First-principles data

r²SCAN+rVV10 run on bare (110) face of RuAl, surface Ru atom (bonded to 6 Al and 4 Ru, and to Cl of the adsorbate; level with the adsorbate-free surface's top heavy atom; one of 2 alike) beside reacted SOCl2 (split into OS (on Al and Ru) and 2 × Cl (on Al and Ru)), surface coverage 1.00 nm⁻² (remark: other products may be lower) finished: shortest Ru-Al bond distance = 2.53 Å, d_max(Ru–Al) = 2.67 Å, smallest bond length d(Ru–Ru) = 2.93 Å, longest Ru-Ru bond distance = 3.02 Å, surface–adsorbate Ru–Cl bond length = 2.46 Å